Simulation summary

Crystal  Space group  System  Method  Bulk modulus [GPa]
LuZr2N3  No. 164  -  r2SCAN meta-GGA  237
Ca2TaMoO6  No. 14  -  r²SCAN+U  174
Cd3CoFe8O16  P-4m2  -  r²SCAN+U  173
FeAl2S4  No. 164  -  r²SCAN+rVV10  43
ZnAlBS4  No. 82  -  r²SCAN+rVV10  70
BaAu2S2  I41/amd  -  r2SCAN meta-GGA  39
Ca2YW2O8(AsO4)  No. 88  -  r²SCAN+rVV10  117
Ca2Ni3O8  No. 12  -  r²SCAN+U  147
Ge2S3  No. 62  -  r²SCAN+rVV10  30
Ta2ZnGa2Al3  P-4m2  -  r2SCAN meta-GGA  141
VW2MnB4  No. 44  -  r2SCAN meta-GGA  302
ErFe2Al  P63/mmc  -  r2SCAN meta-GGA  96
VPt8  No. 139  -  r2SCAN meta-GGA  267
Fe6Ni5Rh  Cmmm  -  r2SCAN meta-GGA  195
AgBr2  C2/m  -  r²SCAN+rVV10  24
Hf3CAs  No. 63  -  r2SCAN meta-GGA  171
Laves phase CsBi2  -  -  r²SCAN+rVV10  32
LiSbTeO6  No. 163  -  r2SCAN meta-GGA  73
Sm5Ir2Tl  No. 140  no spin  r2SCAN meta-GGA  57
Li2Au6Ga  No. 136  -  r2SCAN meta-GGA  113
Ag2CuMnO4  No. 12  -  r²SCAN+U  131
Sc5TiN6  No. 12  -  r2SCAN meta-GGA  227
Pt2PdSi  No. 63  -  r2SCAN meta-GGA  219
CaMg2F6  No. 162  -  r2SCAN meta-GGA  82
RbInTe2  No. 140  -  r²SCAN+rVV10  21
Mo2NiB2  Immm  -  r2SCAN meta-GGA  315
ZnGa2SiAs4  No. 82  -  r2SCAN meta-GGA  75
Y2Ir5P2  R-3m  -  r2SCAN meta-GGA  215
Tm3Sb  No. 86  -  DFT (PBEsol)  65
Ba4BiAsO  No. 107  -  r²SCAN+rVV10  37
Fe5Ir4  I4/mmm  -  r2SCAN meta-GGA  240
Zr21S8  No. 87  -  r2SCAN meta-GGA  126